Calculated properties

When Sc2Ge2Te5 (space group P-3m1, #164) is calculated with rev-vdW-DF2, the effective mass of electrons is 0.49 m₀.